r²SCAN+rVV10 gives Mo(110)/Si(110) (remark: this method failed a lab check: work of separation) a work of separation W_sep of 4.01 J m-2. r²SCAN+rVV10 predicts that CoPt(001)/ScS(100) has a work of separation W_sep of 2.90 J m-2, a shortest distance across the interface of 2.83 Å and a work function of CoPt minus that of ScS of 2.44 eV.